Crystal & Space group & Theory & Bulk modulus K [GPa] \\
\hline
cubic BiAuGd & #216 & DFT-r2SCAN & 70 \\
LuIrBeSi2 & I-4m2 & DFT-PBE & 146 \\
cubic ReTeS & #216 & r2SCAN+rVV10 & 86 \\
trigonal NiAs2O6 & #162 & DFT-PBE & 149 \\
Al3AsO6 & P21/m & r2SCAN+rVV10 & 136 \\
orthorhombic RhGdAs & #62 & DFT-r2SCAN & 129 \\
LaNi2Al3 & Cmcm & DFT-PBE & 98 \\
tetragonal LaOI & #129 & DFT-r2SCAN & 23 \\